Calculated properties

At the GGA-PBEsol level, Al at the C position (Al_C) in CSi7 [Pmm2, No. 25] (1 out of 4) (remark: doubtful) shows a substitution energy E_sub of -0.23 eV.